DFT results

crystal & space group & system & method & lowest optical phonon frequency at Γ (imaginary shown as negative) [cm^-1] \\
\hline
RuGe$_{2}$ & C2/m & at p = 20 GPa & PBEsol & 143.0 \\
3R-MoSe2 & R3m & +1% uniaxial strain along [1-100] & HSE06+D3 & 177.0 \\
PdBaF$_{6}$ & Fm$\bar{3}$m & - & HSE06 & -25.07 \\
Ag$_{4}$S$_{3}$O$_{3}$ & P1 & (100) biaxial strain, ε = -1% & r2SCAN & 80.22 \\